1. Zr3Pt2AuAl3(10-10) slab (P-62m), 11.8 Å thick: r2SCAN meta-GGA calculated E_gap 0.00 eV
2. Zr2PtGe (P21/m): DFT (PBEsol) calculated E_gap 0.00 eV
3. HgBr2 (P-3m1), 2D slab, thickness of 3 layers: DFT-LDA calculated E_gap 1.66 eV [experiment: bulk HgBr2 (Cmc21): band gap 3.6 eV]
4. Co4PdPt5Ni2 (P1): HSE06 hybrid DFT calculated E_gap 0.00 eV